First-principles data

Ti4C2AsP in P-6m2 | DFT (r2SCAN) | formation energy per atom: -1.11 eV/atom